DFT results

formula & symmetry & case & method & result \\
\hline
In2PdRhLa & P4/nmm, tetragonal & - & vdW-DF3-opt1 & calculated band gap 0.00 eV \\
MgSb2P2O10 & P1, triclinic & P-site Ge (Ge_P) (site 1 of 2), 1 out of 6 & optB88-vdW & calculated widest gap near the Fermi level 1.445 eV; calculated gap between filled and empty levels 0.122 eV \\
trirutile Li2GeF6(001) surface & - & 8.8 Å thick film & r2SCAN meta-GGA & surface energy 0.36 J/m² \\
Sc5SiTe4 & I4/m, tetragonal & Si-site Ni (Ni_Si), 1 out of 4 & r2SCAN meta-GGA & density of states within about 0.4 eV of the Fermi level 0.464 states/eV per atom \\